1. Cu8Te3SeS4 (P1): PET-OMAD-S (machine-learned potential) energy of formation -0.05 eV per atom
2. Bi₂In₂Te₅S (Pm): SCAN+rVV10 volume 31.1 Å³ per atom
3. Cs₂I₃BrF₂ (I4mm): PET-MAD-S 1.6 (machine-learned potential) highest zone-centre vibration of the computed cell 295.9 cm⁻¹, energy of mixing from CsI2F and CsBr2F in the P4/mmm structure -21.35 meV/atom
4. MgZrAu₆ (C2/m), substitutional titanium impurity at the zirconium site, on 1 of 4 sublattice sites: optPBE-vdW substitution energy 0.75 eV